DFT results

The (11-20) surface of Ba2N (R-3m) (5.9 Å film) was studied in DFT (LDA) (remark: doubtful: it includes the strain energy of another functional's geometry), where its E_surf equals 0.44 J/m2.
a FeNaCs2H6(11-20) slab (P-3m1) (slab thickness = 9.2 Å) was studied in DFT-PBEsol, where its E_surf equals 0.22 J/m2.
an AlIr3V2(110) slab (P4/mmm) (slab thickness = 7.9 Å) was studied in hybrid DFT (HSE06), where its calculated E_gap equals 0.00 eV.
Within r²SCAN+rVV10, the (110) surface of YTi2Co3 (P4/mmm) (10.5 Å film) is found to have a WF of 3.76 eV.
Within DFT (r2SCAN), a (001) slab of Y2O3 (approx. thickness 13 Å, Lu instead of the outermost Y) is found to have a calculated E_gap of 3.42 eV.
Within HISS, an Ag5Pd2La4(100) slab (P2/m) (slab thickness = 7.4 Å) (remark: doubtful: it includes the strain energy of another functional's geometry) is found to have an E_surf of 1.04 J/m2.
Within r²SCAN+rVV10, a neutral As vacancy in SrCaMgPAs (Cmc21) (60-atom cell, from the pure elements) is found to have a ΔE_f of 4.57 eV.
A neutral La self-interstitial (La_i) in CuLa2CsSe4 (Cmcm) (simulation box of 32 atoms) was studied in DFT (r2SCAN), where its maximum change in position of a host atom equals 1.315 Å.
Mn substituting for Ge in Fe13Ge3 (Pm-3m) (1 in 6) was studied in DFT (LDA), where its average DOS within approximately ±0.4 eV of the Fermi level equals 1.124 states/eV per atom, its spin polarization near E_F equals 17.69 %, its total magnetic moment per cell equals 47.62 Bohr magnetons and its largest local magnetic moment (spin contribution) equals 2.375 Bohr magnetons.
Within hybrid DFT (HSE06), ordered Ba0.8Sr0.2Te (R-3m) is found to have a calculated largest eigenvalue gap in the neighborhood of the Fermi level of 2.334 eV and a calculated HOMO-LUMO energy gap ΔE_HL of 2.334 eV.
Hf substituting for Y in YInSe2 (R-3m) (1 in 7) was studied in DFT (r2SCAN), where its substitution energy equals 2.56 eV.
Within r²SCAN+rVV10, Cu2Mg (P6_3/mmc) is found to have an average DOS within approximately ±0.4 eV of the Fermi level of 0.361 states/eV per atom.
Within DFT-PBEsol, a Tl3SeF(010) slab (P2_1/m) (slab thickness = 6.3 Å) is found to have an electron affinity of 3.45 eV.
Br at the Te position (Br_Te) (next to 3 Bi) in a sheet of BiSbSeTe2 (25% Br doping) was studied in hybrid DFT (HSE06) (remark: doubtful), where its WF equals 4.12 eV.
stannite HgCu2SiTe4 (I-42m) was studied in hybrid DFT (HSE06), where its calculated largest eigenvalue gap in the neighborhood of the Fermi level equals 0.824 eV and its calculated HOMO-LUMO energy gap ΔE_HL equals 0.824 eV.
Ti substituting for Sc in Sc2BiSe (R-3m) (1 in 14) was studied in vdW-DF2 (remark: doubtful: it includes the strain energy of another functional's geometry), where its substitution energy equals 1.49 eV.
A neutral Mo vacancy (next to 8 Mo and 4 Pt) in Mo6CoPt (P4/mmm) (32-atom cell) was studied in PBEsol+DMFT, where its largest persistent d-electron local moment in the paramagnet equals 0.460 Bohr magnetons and its max. instantaneous d moment equals 1.776 Bohr magnetons.
Ti at the Hf position (Ti_Hf) in TaHfC2 (R-3m) (1 in every 7 substituted) was studied in DFT (r2SCAN), where its average DOS within approximately ±0.4 eV of the Fermi level equals 0.263 states/eV per atom.
Within TM, SiO2 (Cmc21) (remark: doubtful: it includes the strain energy of another functional's geometry) is found to have a formation enthalpy of -2.83 eV per atom. Experiment gives SiO2 (alpha, P3121) a formation enthalpy of -910.94 kJ/mol (298 K).
Within BLYP, an AlZnLa(110) slab (C2/m) (slab thickness = 15.8 Å) is found to have a WF of 2.37 eV.
Within PET-OMat-S (machine-learned potential), RbCdSbBr2Cl4 (C2) is found to have a G_Hill of 4.47 GPa, an E_Hill of 11.96 GPa, a highest zone-center phonon frequency of the computed cell of 222.2 cm^-1, a RbCdSbCl6–RbCdSbBr6 mixing energy (P312 endmembers as reference) of -0.323 meV per atom, a Poisson's ratio (Voigt–Reuss–Hill average) of 0.336 and a v_L (polycrystal) of 2.389 km s⁻¹.
Within DFT (r2SCAN), Hg at the Zn position (Hg_Zn) (next to 2 Ge and 1 Zn) in Zn3La2Ge (Pmm2) (1 in every 12 substituted) is found to have an average DOS within approximately ±0.4 eV of the Fermi level of 0.748 states/eV per atom.
Within hybrid DFT (HSE06), the (11-20) surface of BaZrO3 (R-3c) (8.9 Å film) is found to have an E_surf of 1.23 J/m2.
Within DFT (r2SCAN), the (101) surface of Ti2Ni (I4/mcm) (13.2 Å film) is found to have a WF of 3.83 eV.